{"formula": "m-HfO2", "case": "Sr_Hf center, charge -1, spin 1/2, about C1 symmetry, nucleus: O with 2 Hf at 2.02 to 2.09 Å, 1 O at 2.09 Å and 1 Sr at 2.38 Å, with the most spin", "xc": "PBEsol on HSE06 geometries", "remark": "this charge is never the stable one", "¹⁷O isotropic hyperfine coupling constant [MHz]": -35.1, "anisotropic ¹⁷O hyperfine coupling constant b (A∥ = a + 2b) [MHz]": -76.1, "e²qQ/h for ¹⁷O [MHz]": -7.23, "atomic spin population (Voronoi partitioning) [electrons]": 0.481}